Simulation summary

Crystal	Symmetry	System	Functional	Remark	Result	experiment
Ge3N2O3	Cmcm	-	PBE	doubtful	hole mass (harmonic mean over directions) 0.797 m_e	-
TiRuO4	P-421m	neutral O interstitial, 24-atom cell	PBE	-	largest shift of a host atom 0.496 Å	-
AlGaH6	Imma	-	PBEsol	-	bulk modulus 33 GPa	-
SnGeO4	Cmmm	(100) surface plane, 16.3 Å thick	r²SCAN	-	ionization potential 8.21 eV	-
rhombohedral InSe	-	freestanding sheet, 3-layer slab	PET-OMAD-S+D3(BJ) (machine-learned potential)	-	cleavage energy 0.51 J/m²	-
Rh	-	(001) slab, about 12 Å thick, with cobalt in place of the outermost rhodium	PBE	-	mean distance to the nearest neighbour 2.578 Å; height between the outermost atoms 9.124 Å; distance from a replaced site to the nearest atom of the rest of the film 2.524 Å	-
Hf2ZrSe3Te3	P3m1	Cl-on-Te substitution (Cl_Te) (site 1 of 3), doped with 8.33% chlorine	r²SCAN+D3(BJ)	-	lattice constant a 3.833 Å; lattice constant c 19.50 Å; mean distance from the doped site to its 3 nearest neighbours 2.672 Å; change in volume per atom -0.888 %	-
magnesium vanadium oxide (MgV2O6)	C2/m	neutral missing vanadium atom (Va_V), 27-site supercell, all Δμ = 0 relative to the elemental phases	LDA	doubtful: it includes the strain energy of another functional's geometry	formation energy 11.49 eV	-
B2 CoFe	Pm-3m	-	vdW-DF-cx	-	density of states within about 0.4 eV of the Fermi level 0.765 states/eV per atom; spin polarisation near the Fermi level -57.59 %; largest spin moment on one atom 2.689 μB	ordered moment = 2.9 μB (for Fe, ordered alloy, neutron diffraction and magnetometer)
In2AlGaP3As	Pmm2	-	PBEsol	-	calculated band gap 0.75 eV	-
CdZn6O7	C2/m	neutral O vacancy (site 2 of 4), 42-atom cell, from the pure elements	r²SCAN	doubtful: it includes the strain energy of another functional's geometry	formation energy 4.09 eV	-
beta-Sn	I41/amd	(100) surface plane, 14.8 Å thick	LDA	doubtful: the k-mesh, or the interpolation on it, may be too coarse	density of states within about 0.2 eV of the Fermi level 0.573 states/eV per atom	-
yttrium aluminum oxide (YAlO3)	R-3c	-	PBE	-	calculated band gap 5.07 eV	-
ZrNbCN	P3m1	(11-20) surface plane, 7.8 Å thick	PBEsol	-	surface energy 3.27 J/m²	-
La4CrWO12	Amm2	-	optB88-vdW	-	calculated band gap 2.60 eV	-
TaSiC2	P3m1	-	PBE	-	density of states within about 0.4 eV of the Fermi level 0.226 states/eV per atom	-
magnesium zinc selenide (MgZnSe2)	R3m	(11-20) surface plane, 6.1 Å thick	PBEsol+D3	-	surface energy 0.72 J/m²	-
cesium lead cadmium chloride (Cs2PbCdCl6)	P4/mmm	S-on-Cl substitution (S_Cl) (next to 1 Cd and 1 Pb), 1 of 24 replaced	PBE	-	lattice constant a 7.758 Å; lattice constant c 5.612 Å; mean distance from the doped site to its 2 nearest neighbours 2.650 Å; change in volume per atom -0.184 %	-
AuGa	-	(001) film, about 13 Å thick, with Sn for the outermost Ga	PBE	-	calculated band gap 0.00 eV	-
Cu3NiAl4	Im-3m	-	r²SCAN	-	density of states within about 0.4 eV of the Fermi level 0.205 states/eV per atom	-
MnS	I-4m2	-	LDA	-	largest spin moment on one atom 4.388 μB	MnS (α, Fm-3m): ordered moment = 5 μB (for Mn, 4.2 K)
B2S2Te	I41md	Sb substituting for S, 1 in 12	PBE	-	calculated widest gap near the Fermi level 0.788 eV; calculated gap between filled and empty levels 0.000 eV	-
Sr2H3I	P-3m1	neutral interstitial Cu (Cu_i), 24-site supercell	LDA	doubtful	net spin moment of the cell 0.000 μB; largest spin moment on one atom 0.000 μB	-
AuCu3-type ScIn3	Pm-3m	-	PW91	doubtful: it includes the strain energy of another functional's geometry	formation energy -0.29 eV per atom	-
Na-Ga compound NaGa4	I4/mmm	(100) surface plane, 8.4 Å thick	r²SCAN	-	work function 3.93 eV	-
Ge2BiSbTe5	Cm	-	PBEsol	doubtful: the k-points may have missed a band edge, or a crossing of bands	calculated smallest direct gap 0.247 eV	-
Mg4HfTiO8	P2221	neutral Mg vacancy (site 2 of 3), 28-atom cell	r²SCAN	-	net spin moment of the cell 2 μB; largest spin moment on one atom 0.503 μB	-
Zr-Co compound ZrCo2	Fd-3m	-	TPSS	-	density of states within about 0.4 eV of the Fermi level 1.218 states/eV per atom	-
TiW3Te6S2	-	freestanding sheet	r²SCAN	-	calculated band gap 0.00 eV	-
cadmium zinc telluride (Cd2ZnTe3)	Cmc21	(110) surface plane, 8.8 Å thick	RPBE	-	ionization potential 5.28 eV	-
Sn2S3Te	P3m1	neutral missing S atom (V_S) (site 3 of 3), 24-site supercell, all Δμ = 0 relative to the elemental phases	PET-OMAD-S (machine-learned potential)	doubtful: it includes the strain energy of another functional's geometry	formation energy 0.95 eV	-
greenockite (CdS)	-	(10-10) surface plane, 10.7 Å thick	PBE0@PBE	-	calculated smallest direct gap 3.089 eV	bulk CdS (P63mc): band gap = 2.42 eV (bulk)